Crystal	Space group	System	Functional	Electron affinity [eV]
PtMgBa3O6	R-3c, #167	(10-11) facet, outermost layer Ba, subsurface O, from the bulk band edges	DFT-r2SCAN	0.66
SrTi2O5	C2	(20-1) surface, ending in half a plane of Sr over O, from the bulk band edges	DFT-r2SCAN	2.70